{"compound": "PbSnMgSe3", "space_group": "C2", "method": "DFT-PBEsol", "cell volume per atom [A^3/atom]": 25.2}